Crystal & Symmetry & Theory & d$_{NN}$(Ta–W) [Å] & d$_{NN}$(Ta–Nb) [Å] \\
\hline
Ta$_{4}$NbW & No. 123 & r2SCAN & 2.79 & 2.84 \\